Calculated properties

beta-stannous sulfide (Cmcm, No. 63) was studied in r²SCAN with spin-orbit coupling, where its inversion energy by r2SCAN (negative if inverted) equals 1.51 eV.
tetragonal ZnIn2Se4 (zinc indium selenide) (I-4, No. 82) was studied in r²SCAN, where its magnetic moment equals 0.00 μB per atom.
Within HSE06+D3, Na3Li3Te2F2 (R-3m) is found to have a magnetic moment of 0.00 μB per atom.
Within r²SCAN+D4, monoclinic BiO(IO3) (bismuthyl iodate) (P21/c, No. 14) is found to have a density of 7.42 g/cm³.
Within r²SCAN, MgZrSe2 (P63/mmc) is found to have a volume of 20.3 Å³ per atom.
cubic Sr3ThAuAs3 (Pm-3m, No. 221) was studied in r²SCAN, where its magnetic moment equals 0.00 μB per atom.
CaMg2Pt2 (I4/mmm) was studied in r²SCAN, where its spin polarisation of the current, negative for the minority spin equals 0.0 %.
NaCaLaF6 (P3) was studied in r²SCAN, where its magnetic moment equals 0.00 μB per atom.
Na2GaAlSi2O8 (P21) was studied in r²SCAN, where its magnetic moment equals 0.00 μB per atom.
MgZnF4 (P21/c) was studied in HSE06, where its calculated least direct gap equals 7.27 eV.
Sc2B2S (P-6m2) was studied in r²SCAN, where its phonon-limited resistivity at 300 K equals 17.1 μΩ cm.
Within r²SCAN+rVV10, orthorhombic HgTl3Bi (Cmmm, No. 65) is found to have a density of 11.69 g/cm³, an energy above competing phases of 17 meV/atom, a cohesive energy of 2.09 eV/atom and a states at Fermi level of 0.38 per eV per atom.
Within r²SCAN+rVV10, tetragonal NaAlS2 (I-42d, No. 122) is found to have a magnetic moment of 0.00 μB per atom.
tetragonal Li2MgSnTe4 (I-4, No. 82) (gap: own, wavelength: 589, thickness: 500) was studied in r²SCAN, where its calculated height of the onset of absorption above the band gap equals 0.28 eV and its calculated Kane energy of the transition across the least direct gap equals 1.68 eV.
Within r²SCAN, CdBeSiO4 (I-4) is found to have a static dielectric constant of 7.9.
Within r²SCAN, from the optical spectrum, monoclinic NaMo2S4 (C2/m, No. 12) is found to have a plasma energy of the free electrons of 1.65 eV.
Within r²SCAN, orthorhombic ordered Rb0.5Na0.5NbO3 (Amm2, No. 38) is found to have a volume of 13.2 Å³ per atom.
SnWO3F2 (P1) was studied in r²SCAN, where its calculated Kane energy of the transition across the least direct gap equals 0.08 eV.
triclinic Hg3W7As2S12 (P1, No. 1) was studied in HSE06, where its calculated band gap equals 1.83 eV.
orthorhombic ZrGeSb (Pnma, No. 62) (wavelength: 633, thickness: 10) was studied in PBEsol, where its chroma C* equals 4, its share of sunlight that a flat surface absorbs equals 49 %, its share of daylight that a film 10 nm thick passes equals 19 % and its width of the hyperbolic range of photon energy equals 0.00 eV.
tetragonal Sr2GaO3Cl (P4/nmm, No. 129) was studied in HSE06, where its calculated band gap equals 4.15 eV.
monoclinic NaNbS6 (Cc, No. 9) was studied in crystal optics for second-harmonic generation (r²SCAN's bands, shifted to HSE06's gap), where its shortest phase-matched harmonic equals 516 nm, its birefringence at 1550 nm equals 0.466 and its walk-off of the best phase-matched direction at 1550 nm equals 8.2 degrees.
Within HSE06, monoclinic Ba3NbCuAs4 (P21/m, No. 11) is found to have a calculated least direct gap of 1.34 eV, a density of 5.21 g/cm³ and an energy above competing phases of 45 meV/atom.
shandite-type Pd3Pb2Se2 was studied in phonons alone in r²SCAN, at 300 K, where its mean free path of electrons at 300 K in r2SCAN equals 6.3 nm.